compound  symmetry  method  result
Al₂STeSe  #9  r2SCAN  relative permittivity ε_r (electronic contribution, averaged over directions) 5.462; n_∞ (orientational average) 2.337
InGaAlBAs4  I-4  PET-OMAD-S (machine-learned potential)  lowest zone-centre optic mode frequency (negative when imaginary) 75.90 cm⁻¹